r2SCAN's bands fitted to HSE06's (with spin-orbit coupling) run on chalcopyrite AlCuTe2 finished: band-gap energy of the bands employed, from HSE06 with spin-orbit coupling (SOC) = 2.07 eV
r2SCAN's bands fitted to HSE06's (with spin-orbit coupling) run on MgAg2GeTe4 (I-4) finished: band-gap energy of the bands employed, from HSE06 with spin-orbit coupling (SOC) = 0.93 eV
r2SCAN's bands fitted to HSE06's (with spin-orbit coupling) run on Zn2HgTe3 (Imm2), temperature: 600, bands: hse06, carriers: holes, doping: 19 finished: band-gap energy of the bands employed, from HSE06 with spin-orbit coupling (SOC) = 1.04 eV
r2SCAN's bands fitted to HSE06's (with spin-orbit coupling) run on Y6TeO12 (R-3) finished: band-gap energy of the bands employed, from HSE06 with spin-orbit coupling (SOC) = 4.75 eV
r2SCAN's bands fitted to HSE06's (with spin-orbit coupling) run on Bi2Se2S (R-3m) finished: band-gap energy of the bands employed, from HSE06 with spin-orbit coupling (SOC) = 0.20 eV
r2SCAN's bands fitted to HSE06's (with spin-orbit coupling) run on ilmenite NaBiO3 (R-3) finished: band-gap energy of the bands employed, from HSE06 with spin-orbit coupling (SOC) = 2.70 eV
r2SCAN's bands fitted to HSE06's (with spin-orbit coupling) run on NaZnSO4F (C2/c) finished: band-gap energy of the bands employed, from HSE06 with spin-orbit coupling (SOC) = 6.66 eV
r2SCAN's bands fitted to HSE06's (with spin-orbit coupling) run on Al2CaP2 (P6_3/mmc) finished: band-gap energy of the bands employed, from HSE06 with spin-orbit coupling (SOC) = 0.84 eV
r2SCAN's bands fitted to HSE06's (with spin-orbit coupling) run on SiS2 (P2_1/c) finished: band-gap energy of the bands employed, from HSE06 with spin-orbit coupling (SOC) = 4.07 eV
r2SCAN's bands fitted to HSE06's (with spin-orbit coupling) run on BeAl2S4 (I-42m) finished: band-gap energy of the bands employed, from HSE06 with spin-orbit coupling (SOC) = 3.98 eV
r2SCAN's bands fitted to HSE06's (with spin-orbit coupling) run on Ag2GeSe2S (Cmc2_1) finished: band-gap energy of the bands employed, from HSE06 with spin-orbit coupling (SOC) = 1.17 eV
r2SCAN's bands fitted to HSE06's (with spin-orbit coupling) run on TlSbP2S6 (P2_1) finished: band-gap energy of the bands employed, from HSE06 with spin-orbit coupling (SOC) = 2.51 eV
r2SCAN's bands fitted to HSE06's (with spin-orbit coupling) run on GaZn2O2N (Cmc2_1) finished: band-gap energy of the bands employed, from HSE06 with spin-orbit coupling (SOC) = 2.63 eV
r2SCAN's bands fitted to HSE06's (with spin-orbit coupling) run on InBiBa2S5 (Cmc2_1) finished: band-gap energy of the bands employed, from HSE06 with spin-orbit coupling (SOC) = 2.05 eV
r2SCAN's bands fitted to HSE06's (with spin-orbit coupling) run on SnCdTl2Te4 (I-42m), temperature: 900, bands: hse06, carriers: holes, doping: 19 finished: band-gap energy of the bands employed, from HSE06 with spin-orbit coupling (SOC) = 0.68 eV
r2SCAN's bands fitted to HSE06's (with spin-orbit coupling) run on LaTeCl (P4/nmm) finished: band-gap energy of the bands employed, from HSE06 with spin-orbit coupling (SOC) = 0.72 eV
r2SCAN's bands fitted to HSE06's (with spin-orbit coupling) run on Zn2HgSe3 (Cc) finished: band-gap energy of the bands employed, from HSE06 with spin-orbit coupling (SOC) = 1.32 eV
r2SCAN's bands fitted to HSE06's (with spin-orbit coupling) run on α-BiB3O6 (C2) finished: band-gap energy of the bands employed, from HSE06 with spin-orbit coupling (SOC) = 4.93 eV
r2SCAN's bands fitted to HSE06's (with spin-orbit coupling) run on Bi2Te2S (R-3m) finished: band-gap energy of the bands employed, from HSE06 with spin-orbit coupling (SOC) = 0.42 eV
r2SCAN's bands fitted to HSE06's (with spin-orbit coupling) run on PtK2O2 (Immm) finished: band-gap energy of the bands employed, from HSE06 with spin-orbit coupling (SOC) = 2.83 eV
r2SCAN's bands fitted to HSE06's (with spin-orbit coupling) run on Na5AgI4 (I4/mmm) finished: band-gap energy of the bands employed, from HSE06 with spin-orbit coupling (SOC) = 1.43 eV
r2SCAN's bands fitted to HSE06's (with spin-orbit coupling) run on orthorhombic Bi2Se3 (Pnma) finished: band-gap energy of the bands employed, from HSE06 with spin-orbit coupling (SOC) = 0.99 eV
r2SCAN's bands fitted to HSE06's (with spin-orbit coupling) run on Cu2Ga2TeS3 (C2) finished: band-gap energy of the bands employed, from HSE06 with spin-orbit coupling (SOC) = 1.73 eV
r2SCAN's bands fitted to HSE06's (with spin-orbit coupling) run on Rb2W2O7 (P21/c) finished: band-gap energy of the bands employed, from HSE06 with spin-orbit coupling (SOC) = 3.81 eV